Calculated properties

Compound & Space group & Case & Method & Remark & Electron effective mass [electron masses] \\
\hline
PbVCs₂I₆ & Fm-3m, #225 & - & revPBE & - & 0.61 \\
Ti₂PbCaO₆ & P4mm, #99 & - & PBEsol & - & 0.70 \\
ZnHgSiSe₂S₂ & P-4, #81 & biaxial ε∥ = +1.5%, (110) plane & PBE+D3(BJ) & - & 0.19 \\
Sr₂CP₂Cl₂ & C2/m, #12 & biaxial ε∥ = -2%, (001) plane & PBE & doubtful & 2.65 \\
ordered Hf₀.₅Zr₀.₅O₂ & Pc, #7 & - & PBE & - & 1.65 \\
TaGaSr₂O₆ & I4/m, #87 & biaxial ε∥ = -1%, (001) plane & PBE & - & 1.41 \\
Sc₂Ge₂S₅ & P-3m1, #164 & - & rVV10 & - & 0.39 \\
InYBa₂Se₅ & Cmc2₁, #36 & - & r2SCAN & - & 0.25 \\
AlSc₂Ga₃PN₅ & P3, #143 & - & LDA & - & 0.86 \\
Rb2LuAgI6 & Fm-3m & on the lattice of K2LuAgI6 & PBEsol & - & 0.22 \\
NaCu2Br3 & Cmcm & - & r2SCAN & - & 0.36 \\
Hf₂TiKO₆ & Amm2, #38 & - & SCAN & doubtful & 6.38 \\